{"formula": "N on O's site near the interface of amorphous Al2O3 on amorphous InGaZnO4", "case": "2.7 Å into the amorphous InGaZnO4 from interface 2", "xc": "TASK", "remark": "one site in one model; a metastable level in HSE06; includes a wider rearrangement of the stack; the same calculation in HSE06 missed its lab check", "transition level above valence band of amorphous InGaZnO4 (+2/+1) [eV]": 1.33, "transition level above valence band of amorphous InGaZnO4 (+1/0) [eV]": 1.13}
{"formula": "4H-SiC", "sg": "P63mc", "case": "O on C's site next to O on C's site, 4H polytype, charge +1, spin 1/2, on the hexagonal site of C and the hexagonal site of C, about C1 symmetry, nucleus: Si with 1 O at 1.68 Å, 2 C at 1.87 to 1.88 Å and 1 Si at 2.36 Å, 3.06 Å from the atom with the most spin", "xc": "r2SCAN on HSE06 geometries", "remark": "this charge is never the stable one; the isotropic part lacks core polarization", "isotropic ²⁹Si hyperfine coupling a [MHz]": -58.8, "axial ²⁹Si hyperfine coupling b (A∥ = a + 2b) [MHz]": -10.3}
{"formula": "aqueous conversion of [Ru(CH3N5)2(OH)2(H2O)2]⁺ (octahedral, doublet, ligand bound by 2 ring N, protonated at ring N ×2) to [Ru(CH2N5)(CH3N5)(OH)(H2O)3]⁺ (octahedral, doublet, ligand bound by 2 ring N, protonated at ring N)", "case": "balanced by liquid water; ligand, in any protonation state: 5-aminotetrazolate", "xc": "PBE0-D3(BJ)/SMD//B3LYP-D4 with no outer waters", "remark": "not checked against measurements", "standard Gibbs energy change at 25 °C [kJ/mol]": 21.3}
{"formula": "the reaction COOH* → CO* + OH* on Al/Ir-terminated IrAl(110)", "xc": "rev-vdW-DF2", "remark": "not checked against measurements", "reaction energy (each species adsorbed separately) [eV]": -0.84}
{"formula": "CH4 adsorbate on the Co/Si-terminated CoSi2(110) facet", "xc": "r2SCAN+rVV10//rev-vdW-DF2", "remark": "the same calculation in rev-vdW-DF2 missed its lab check on binding energies", "harmonic free energy of adsorption at 10 Pa (200 °C) [eV]": 0.61, "harmonic free energy of adsorption at 10 Pa (300 °C) [eV]": 0.76, "harmonic free energy of adsorption at 10 Pa (400 °C) [eV]": 0.91}
{"formula": "otherwise clean Ge(001) surface in its 2×1 reconstruction under −1.5% in-plane strain", "case": "reaction BH2* → BH* + H* (decomposition of an adsorbed fragment; the group's H moves to a surface Ge atom that is three or more bonds from its site, and its B atom bonds to a surface Ge atom that is two bonds from its site) at the two atoms of one dimer (Ge-BH2 and Ge-H), periodic surface cell, 2.48 nm²", "xc": "r2SCAN+rVV10", "remark": "a state with two lone dangling bonds may have a lower, spin-polarized form; the surface rearranged as it relaxed", "zero-point correction to the reaction energy [eV]": -0.03}
{"formula": "NiSi(111), Ni/Si-terminated: cyclo[CCHCHCHCH]* → cyclo[CCCHCHCH]* + H*", "xc": "harmonic transition-state theory on rev-vdW-DF2", "remark": "this method missed its lab check on barriers", "log10 of the forward rate constant in s⁻¹ (200 °C)": 5.7, "log10 of the forward rate constant in s⁻¹ (300 °C)": 7.0, "log10 of the forward rate constant in s⁻¹ (400 °C)": 7.9, "log10 of the backward rate constant in s⁻¹ (300 °C, per site at unit coverages)": 1.3}
{"formula": "SiF4 adsorbed on Si-terminated NbSi2(10-12)", "xc": "optB88-vdW//rev-vdW-DF2", "remark": "the same calculation in rev-vdW-DF2 missed its lab check", "adsorption energy (negative if bound) [eV]": -0.30, "formation energy (against HF(g), SiH4(g) and H2(g)) [eV]": -5.66}
{"formula": "hydroxylated wurtzite ZnO(0001) (5.6 bridging OH/nm²)", "case": "Zn atom (in C2H5Zn; bonded to C, and to 2 O of the surface) of the adsorbed product of the step O-H* + ZnEt2 → O-ZnEt* + C2H6, adsorbate coverage of 0.92 per nm²", "xc": "r2SCAN ΔSCF on r2SCAN+rVV10 geometries", "remark": "its lab check passed, but had no case like this; the slab has an unscreened polarization field; the slab's own field lowers the top's lines by roughly 0.2 eV against the substrate's; the product may have lower forms", "core-level Zn 2p3/2 binding-energy shift (relative to the substrate's own line) [eV]": 0.73, "initial-state part of the Zn 2p3/2 shift (relative to the substrate's own line) [eV]": 0.92}
{"formula": "ordered Hf0.5Zr0.5O2", "sg": "Pc", "case": "Al substituting for Zr, polar orthorhombic phase, Hf and Zr in alternate (001) planes, charge 0, spin 1/2, about C1 symmetry, nucleus: Zr with 7 O at 2.00 to 2.47 Å, 2.47 Å from the atom with the most spin", "xc": "r2SCAN on HSE06 geometries", "remark": "a lower, rearranged state exists; the isotropic part is numerically unsure by about 3 MHz; the isotropic part lacks core polarization; in a test radical the isotropic part was over 25% off the all-electron value", "isotropic ⁹¹Zr hyperfine coupling a [MHz]": 5.55}
{"formula": "SnCl4 + CH3OH → Sn(CH3O)Cl3 + HCl (gas-phase protonolysis)", "xc": "ωB97X-D3(BJ)", "activation entropy at 298 K and 1 bar (from separated reactants, singlet path) [J/(mol K)]": -146.3, "zero-point contribution to the activation enthalpy (from separated reactants, singlet path) [kJ/mol]": -8.6}
{"formula": "gaseous Mo(CO)(PMe3)", "case": "name: carbonyl(trimethylphosphine)molybdenum", "xc": "PBE0-D3(BJ)//ωB97X-D3(BJ)", "remark": "not checked against measurements", "vertical ionization energy [eV]": 5.98, "adiabatic ionization energy [eV]": 5.52, "vertical electron affinity [eV]": 0.50}
{"formula": "zinc telluride", "case": "C substituting for Zn", "xc": "r2SCAN+rVV10 with HSE06 band edges", "remark": "a further charge may be stable", "lowest stable charge [e]": -3}
{"formula": "hydroxylated (101) surface of α-cristobalite SiO2, 4.9 OH nm⁻², all single silanols", "case": "reaction O-SiH3* + NH3 → O-SiH2(NH2)* + H2 (co-reactant's ligand exchange; following O-H* + SiH3(NiPr2) → O-SiH3* + HNiPr2; the grafted Si is bonded to one O of the surface), periodic surface cell, 1.63 nm²", "xc": "rev-vdW-DF2//r2SCAN+rVV10", "remark": "not checked against measurements", "adsorption energy before reaction (negative if bound) [eV]": -0.70, "reaction energy (from the separated reactants to the separated products) [eV]": -0.89, "reaction energy (from the separated reactants to the adsorbed products, before desorption) [eV]": -0.95, "desorption energy of the gaseous product [eV]": 0.06}
{"formula": "Ti substituting for one Si atom at a depth of 4.5 Å in Mo/Si-terminated tetragonal MoSi2(110)", "xc": "rev-vdW-DF2", "height of Ti above the clean surface's top atoms [Å]": -4.49, "displacement of Ti from the lattice site [Å]": 0.06, "distance from Ti to the nearest Si [Å]": 2.62, "distance from Ti to the nearest Mo [Å]": 2.62, "Bader charge of Ti [e]": 1.15, "largest displacement of a host atom [Å]": 0.07}
{"formula": "Ru(CH3NC(CH3)NCH2)(ads) on Ru(0001)", "xc": "rev-vdW-DF2", "shortest bond from adsorbate Ru to surface Ru [Å]": 2.32, "shortest bond from adsorbate C to surface Ru [Å]": 2.18, "shortest bond from adsorbate H to surface Ru [Å]": 1.97, "shortest bond from adsorbate N to surface Ru [Å]": 2.05, "C-H bond length within the adsorbate [Å]": 1.17, "longest C-N bond length within the adsorbate [Å]": 1.46}